Simulation summary

- LuPtAs (P63/mmc), r2SCAN-relaxed structure: r²SCAN + Boltzmann transport with a constant mean free path (remark: this method missed its lab check; so anisotropic that a polycrystal's value can lie far from the mean) ordinary weak-field Hall coefficient at 295 K (negative if electron-like) (field along a) -4.94 ×10⁻¹⁰ m³/C, ordinary weak-field Hall coefficient at 295 K (negative if electron-like) (field along c) 26.1 ×10⁻¹⁰ m³/C, ordinary weak-field Hall coefficient at 295 K (negative if electron-like) (averaged over directions) 5.40 ×10⁻¹⁰ m³/C